DFT results

* wurtzite GaN [P63mc], Al on Ga's site next to interstitial F, charge +1, Cs symmetry: RPBE at r2SCAN's lattice d(F–N) at the defect 1.548 angstrom, d(Al–F) at the defect 1.832 angstrom